Calculations on dolomite CaMgC₂O₆ (+1.5% uniaxial strain parallel to [0001]) with r2SCAN meta-GGA yield an average Poisson strain of -0.325 %.
With r2SCAN meta-GGA, we obtain for B2PSb (R3m) (+1% uniaxial strain along [11-20]) an average Poisson strain of -0.136 %.
Calculations on Ta₂CoAl₃ (R3̄m) (+1% uniaxial strain parallel to [112̄0]) with r2SCAN meta-GGA yield an average Poisson strain of -0.223 %.
With r2SCAN meta-GGA, we obtain for GaSnSb (P-3m1) (-1.5% uniaxial strain along [1-100]) an average Poisson strain of 0.367 %.
Calculations on BaNiO₃ (P6₃mc) (+3% uniaxial strain parallel to [112̄0]) with DFT (PBEsol) yield an average Poisson strain of -0.603 %.
Calculations on wurtzite CdS (-0.5% uniaxial strain parallel to [11̄00]) with r2SCAN meta-GGA yield an average Poisson strain of 0.183 %.
With r2SCAN meta-GGA, we obtain for rutile GeO2 (P42/mnm) (+1% uniaxial strain along [110]) an average Poisson strain of -0.102 %.
With r2SCAN meta-GGA, we obtain for ordered Sn₀.₄Ge₀.₆S₀.₄Se₀.₆ (R3m) (-0.75% uniaxial strain parallel to [0001]) an average Poisson strain of 0.185 %.